freestanding (110)-oriented tetragonal Hf0.5Zr0.5O2 (P42/nmc) thin film with a thickness of 6 cation layers, 3.6 × 3.6 × 5.2 Å cell setting, Hf/Zr ordered in alternate layers, 2 O removed per 26 Å² of each surface and 2 F added per atom removed / r²SCAN+rVV10 (remark: not checked against measurements; it may have no barrier to the lower form; only metastable) / surface stress σs parallel to the 5.06 Å side of the cell (+ tensile, − compressive) 0.50 N/m / tension-positive surface stress at right angles to the cell's 5.06 Å side -1.42 N/m / abs. shear surface stress (along the 5.06 Å cell axis) 0.01 N/m
free-standing (001) slab of polar orthorhombic (Pca21) ZrO2 with 6 cation layers, 1 by 2 cell, polar axis c, positive face takes up 2 OH⁻ and negative face an equal number of H⁺ per 53 Å² cell / r²SCAN+rVV10 (remark: not checked against measurements) / surface stress σs parallel to the 5.06 Å side of the cell (+ tensile, − compressive) 1.48 N/m / tension-positive surface stress at right angles to the cell's 5.06 Å side 1.09 N/m / abs. shear surface stress (along the 5.06 Å cell axis) 0.68 N/m